Computed values

formula, space group, functional, result
GaCrGeO6, "P42nm, no. 102", r²SCAN+U, electron occupation of the 4s subshell per gallium atom 0.5; Ga 4s-band center vs. E_F (occupied states) -6.51 eV; electron occupation of the 4p subshell per gallium atom 0.7; Ga 4p-band center vs. E_F (occupied states) -4.56 eV; electron occupation of the 3d subshell per chromium atom 3.9; Cr 3d-band center vs. E_F (occupied states) -3.85 eV
BaLa2Se4, Cmcm, r²SCAN+rVV10, electron effective mass along a 0.37 m₀; electron effective mass along the b axis 0.74 m₀; electron mass parallel to the c-axis 1.4 m₀